Simulation summary

Q: What does DFT (LDA) give for Cl at the Se position (ClSe) in In2SeS2 (Cc) (25% Cl) (remark: doubtful: the moment doesn't fit the electron count, so bands are partly filled on this k-mesh)?
A: The total spin moment per cell is 0.778 μB and the max. atomic spin moment ms is 0.215 μB.

Q: What does revPBE+D3(BJ) give for the (100) KAg2AsO4 surface (I-42m) (14.7 Å film) (remark: doubtful: it includes the strain energy of another functional's geometry)?
A: The γ_surf is 0.65 J/m^2.

Q: What does WC give for a neutral Cu vacancy in BiCuSeO (P4/nmm) (32-atom cell, from the pure elements) (remark: doubtful: it includes the strain energy of another functional's geometry)?
A: The defect formation enthalpy ΔHf is 0.29 eV.

Q: What does DFT (PBE) give for the (11-20) HfSiC2 surface (P63mc) (6.6 Å film)?
A: The electron affinity χ is 2.75 eV.

Q: What does LAK give for a neutral missing Hf atom (VHf) in ZrSi2-type hafnium disilicide (30-atom cell, Hf-rich) (remark: doubtful: it includes the strain energy of another functional's geometry)?
A: The defect formation enthalpy ΔHf is 2.88 eV.

Task: estimate the DFT (LDA) result for ordered PtS0.5Se1.5 (P2/m) (remark: doubtful: it includes the strain energy of another functional's geometry).
Answer: ΔEf -0.36 eV/atom

Task: estimate the vdW-DF2 result for the (110) surface of L10 NiZn (P4/mmm) (7.7 Å film).
Answer: D(E) averaged from about 0.2 eV below to about 0.2 eV above EF 0.459 states/eV per atom

Q: What does DFT (PBE) give for a film, in (11-20) orientation, of AsP (about 9 Å thick, with Si for the outermost As)?
A: The work function Φ is 5.10 eV.

Q: What does DFT (PBEsol) give for HfTiN (Pmn21)?
A: The D(E) averaged from about 0.4 eV below to about 0.4 eV above EF is 0.500 states/eV per atom.

Q: What does DFT (PBEsol) give for a neutral missing Cu atom (VCu) in CoCuAl2 (P4/mmm) (32-atom cell, from the pure elements)?
A: The defect formation enthalpy ΔHf is 0.61 eV.

Q: What does MACE-MPA-0 (machine-learned potential) give for the neutral Si self-interstitial (Si(i)) in ordered Ge0.0625Si0.9375 (P3m1) (48-atom cell, Ge-rich)?
A: The defect formation enthalpy ΔHf is 2.62 eV.

Task: estimate the PBE+D3(BJ) result for a nanosheet of zirconium(IV) telluride (P-3m1) (3 layers).
Answer: cleavage energy 0.60 J/m^2

Q: What does optB88-vdW give for a nanosheet of YZrCl2 (R3m) (1 layer)?
A: The D(E) averaged from about 0.2 eV below to about 0.2 eV above EF is 0.917 states/eV per atom.

Task: estimate the DFT (PBEsol) result for the (11-20) hexagonal molybdenum monophosphide surface (8.1 Å film).
Answer: work function Φ 4.62 eV

Q: What does DFT (PBE) give for a neutral missing Fe atom (Va(Fe)) in V2FePd (P4/mmm) (32-atom cell, from the pure elements)?
A: The defect formation enthalpy ΔHf is 2.14 eV.

Task: estimate the DFT (PBE) result for the (110) zinc-blende cadmium(II) selenide surface (6.4 Å film).
Answer: electron affinity χ 3.92 eV
When CdSe (hexagonal, P63mc) is measured, the electron affinity is 4.95 eV.

Q: What does DFT (PBE) give for a neutral missing O atom (VO) (next to 1 Ge and 2 Si) in ordered Ge0.5Si0.5O2 (P21/c) (36-atom cell)?
A: The average outward movement of the atoms coordinating the defect site is -0.023 Å and the maximum atomic displacement in the host lattice is 0.314 Å.

Task: estimate the DFT (PBEsol) result for a neutral Ti antisite on the Zr site (TiZr) (site 2 of 2) in HfZr2Ti2N5 (Cm) (30-atom cell, from the pure elements).
Answer: defect formation enthalpy ΔHf 0.14 eV

Task: estimate the optB86b-vdW result for the (10-10) surface of PdCo2Si6 (P-3m1) (9.8 Å film).
Answer: work function Φ 5.10 eV

Q: What does PW91 give for the (11-20) ordered Sc0.5In0.5N surface (P3m1) (3.5 Å film)?
A: The electron affinity χ is 2.99 eV.

Q: What does WC give for CoTc3 (Pm-3m)?
A: The D(E) averaged from about 0.4 eV below to about 0.4 eV above EF is 1.015 states/eV per atom and the alloy formation energy referenced to the Fm-3m phases of technetium and cobalt is -34.71 meV/atom.

Q: What does DFT (LDA) give for the (111) surface of Ag3Pt (Pm-3m) (6.9 Å film)?
A: The work function Φ is 5.17 eV.

Task: estimate the PBE+D3(BJ) result for a neutral missing Se atom (VSe) (site 2 of 4) in WMo3S4Se4 (Cm) (24-atom cell).
Answer: average outward movement of the atoms coordinating the defect site -0.061 Å and maximum atomic displacement in the host lattice 0.081 Å

Q: What does DFT (LDA) give for the (100) surface of Si3CGe2 (I-4m2) (3.6 Å film) (remark: doubtful: it includes the strain energy of another functional's geometry)?
A: The γ_surf is 1.01 J/m^2.

Task: estimate the PET-MAD-S 1.6 (machine-learned potential) result for the (101) surface of Mn2B (I4/mcm) (8.0 Å film).
Answer: γ_surf 3.86 J/m^2

Q: What does DFT (PBE) give for the (110) CdPdO2 surface (Pmna) (7.0 Å film)?
A: The VBM depth below vacuum is 5.22 eV.

Task: estimate the GFN1-xTB (tight binding) result for B at the C position (BC) in Si2CGe (Pmn21) (25% B).
Answer: D(E) averaged from about 0.4 eV below to about 0.4 eV above EF 0.149 states/eV per atom

Task: estimate the PBE+D3(BJ) result for HfZrTaSe6 (Cm).
Answer: lattice parameter a 18.83 Å, unit cell dimension b 3.614 Å, c lattice constant 6.066 Å, ρ 7.436 g/cm³, mean nearest-neighbour distance 2.628 Å and lattice angle β of the conventional cell 90.01 °

Task: estimate the PBE+D3 result for the (11-20) CdHgSTe surface (R3m) (8.7 Å film) (remark: doubtful: it includes the strain energy of another functional's geometry).
Answer: γ_surf 0.27 J/m^2

Task: estimate the DFT (LDA) result for a nanosheet of germanium(II) telluride.
Answer: electron affinity χ 3.68 eV

Q: What does PBE+D4 give for the (0001) surface of covellite CuS (P63/mmc) (21.6 Å film)?
A: The work function Φ is 3.67 eV.

Q: What does DFT (PBE) give for O at the N position (ON) (site 1 of 2) in γ-Nb4N3 (I4/mmm) (1 in 15)?
A: The lattice parameter a is 4.405 Å, the c lattice constant is 8.650 Å, the average distance from the impurity site to the 6 nearest atoms is 2.269 Å and the volumetric strain based on volume per atom is 0.201 %.